Formula	Case	Theory	Remark	Result
amorphous Ga-Zn oxide (Ga:Zn = 1:2)	Zn atom (neighbours O at 1.81, 1.84 and 2.04 Å; nearest metal Zn at 2.79 Å; 2.12 Å from the defect) at an O vacancy (charge +2; the missing O was bonded to 1 Ga and 3 Zn; nearest metals Zn at 2.1 Å, Zn at 2.3 Å, Zn at 2.5 Å, Ga at 3.1 Å and Zn at 3.3 Å)	HSE06 on r2SCAN geometries	such values missed their lab check; a learned potential made the glass; includes a lasting rearrangement of the glass; the sign means little, as η is near 1	nuclear quadrupole coupling constant C_Q of ⁶⁷Zn 50.9 MHz; asymmetry parameter of the nuclear quadrupole interaction 0.92
a-GaZnO (Ga:Zn = 1:1)	Zn atom (bonded to 4 O; 3.78 Å from the defect) at an O vacancy holding one H (charge +1; as H on metal; the missing O was bonded to 2 Ga and 1 Zn; nearest metals Ga at 1.8 Å, Zn at 2.0 Å, Ga at 3.1 Å, Ga at 3.5 Å and Zn at 3.6 Å)	DFT-r2SCAN	such values missed their lab check; a learned potential made the glass	nuclear quadrupole coupling constant C_Q of ⁶⁷Zn 17.6 MHz; asymmetry parameter of the nuclear quadrupole interaction 0.73
amorphous Ga-Zn oxide (Ga:Zn = 1:5)	Zn atom (bonded to 4 O; 2.33 Å from the defect) at interstitial H (charge -1; as a hydroxyl; nearest metals Zn at 2.3 Å, Zn at 2.4 Å, Zn at 2.5 Å, Ga at 2.5 Å and Zn at 2.7 Å)	HSE06 on r2SCAN geometries	such values missed their lab check; a learned potential made the glass; metals trap two of the electrons, and in HSE06 such forms are almost never as stable as charge +1; includes a lasting rearrangement of the glass	nuclear quadrupole coupling constant C_Q of ⁶⁷Zn 15.8 MHz
amorphous In-Zn oxide (In:Zn = 1:2)	Zn atom (bonded to 3 O; to 4 O without the defect; 1.91 Å from the defect) at an O vacancy (charge 0; the missing O was bonded to 2 In and 2 Zn; nearest metals In at 1.5 Å, Zn at 1.9 Å, Zn at 2.4 Å, In at 2.5 Å and Zn at 2.9 Å)	DFT-r2SCAN	such values missed their lab check; a learned potential made the glass; includes a lasting rearrangement of the glass	nuclear quadrupole coupling constant C_Q of ⁶⁷Zn 14.4 MHz; asymmetry parameter of the nuclear quadrupole interaction 0.52